DFT results

When Pt8Co2ZnHg in I4/mmm is calculated with DFT-r2SCAN, the near-Fermi-level density of states (DOS, window half-width ≈ 0.4 eV) is 0.674 states/eV per atom, the degree of spin polarisation around EF is -31.20 % and the largest local spin magnetic moment μ_spin is 2.252 μB.
We ran r²SCAN+D3(BJ) on Sb4S4I3Cl in Cm, No. 8 and found that its cell volume per atom is 30.2 Å³ per atom.
We ran DFT-r2SCAN on YC in R-3m and found that its near-Fermi-level density of states (DOS, window half-width ≈ 0.2 eV) is 0.405 states/eV per atom, its ⟨vF⟩ is 3.356 10⁵ m/s, its intraband plasma energy for polarisation parallel to the c axis is 1.565 eV, its ρ × λ (directional average) is 22.33 10⁻¹⁶ Ω m², its basal-plane resistivity scaling figure of merit (ρ0λ) is 16.59 10⁻¹⁶ Ω m² and its ρλ along the c-axis is 72.52 10⁻¹⁶ Ω m².
We ran DFT-HSE06 on GaAl4P2As3 in R3m, No. 160 and found that its computed band gap is 1.88 eV.
We ran DFT-HSE06 on LaAu2In2 in I4/mmm, No. 139 and found that its near-Fermi-level density of states (DOS, window half-width ≈ 0.2 eV) is 0.454 states/eV per atom.
We ran optB88-vdW on Mg2AuAs in Fm-3m, No. 225 and found that its cell volume per atom is 18.9 Å³ per atom.
When MgIr2Sn2 in P-3m1, No. 164 is calculated with MACE-MPA-0 (machine-learned potential), the cell volume per atom is 19.1 Å³ per atom.
When Ir4As4TeSe3 in R3 is calculated with HISS, the cell volume per atom is 17.9 Å³ per atom.